crystal  symmetry  system  functional  remark  result
Pb2SO4F2(001) slab  C2/c, monoclinic  4.1 Å film  DFT (r2SCAN)  -  theoretical direct gap Eg,dir 5.252 eV
PbSnTe2  -  (11-20)-cut slab, about 9 Å thick ({110} on the underlying cubic axes), with Se for the outermost Te  N12  -  theoretical band-gap energy 0.72 eV
Mn6Co5Pt  Immm, orthorhombic  -  DFT (PBEsol)  -  longitudinal wave speed cL in a polycrystal 6.080 km/s; shear sound speed (polycrystalline) 3.311 km/s; elastic-constant Debye temperature TD 484.3 K
Pd5Au2Cu  I4/mmm  -  PET-MAD-S 1.6 (machine-learned potential)  -  compression modulus 155 GPa
InGa3TeSe3  P3m1, trigonal  neutral indium-on-tellurium antisite defect, 32-atom cell, from the pure elements  r²SCAN+D3(BJ)  doubtful  defect formation enthalpy ΔHf 2.46 eV
CaZnAl(100) slab  Imm2, orthorhombic  9.0 Å film  DFT (PBEsol)  -  work function φ 3.72 eV
PbSn2SSe2(110) slab  I4/mmm, tetragonal  11.8 Å film  DFT (LDA)  -  theoretical direct gap Eg,dir 0.544 eV
Sr3Mg2Au3Sn  Amm2, orthorhombic  -  MACE-MPA-0 (machine-learned potential)  -  E_form -0.66 eV per atom
Ti7Sn4(10-11) slab  R-3m, rhombohedral  14.3 Å film  DFT (LDA)  -  DOS near EF (about ±0.2 eV) 1.123 states/eV per atom
IrRhZn4Si2(11-20) slab  P-6m2, hexagonal  8.1 Å film  HISS  -  DOS near EF (about ±0.2 eV) 0.189 states/eV per atom
ZrGeSSe3  Cmc2_1, orthorhombic  -  HSE06+D3  -  theoretical direct gap Eg,dir 1.457 eV
TaFe4In  F-43m, cubic  -  WC  -  DOS near EF (about ±0.4 eV) 0.743 states/eV per atom; spin polarisation of the electronic states near the Fermi level -1.65 %; highest spin moment of any atom 1.847 μB